{"formula": "clean (110) surface of NiAl", "case": "surface Ni atom (bonded to 6 Al and 4 Ni, and to C of the adsorbate; level with the adsorbate-free surface's top heavy atom; one of 2 alike) beside intact adsorbed Cr(CO)6, coverage 1.08 per nm²", "xc": "r2SCAN+rVV10", "remark": "at best metastable, as a reacted form is lower", "minimum Ni–Al bond length [Å]": 2.49, "length of the longest nickel–aluminum bond [Å]": 2.57, "shortest Ni–Ni bond length [Å]": 2.88, "longest Ni–Ni bond length [Å]": 2.93, "d(Ni–C_ads) [Å]": 1.82}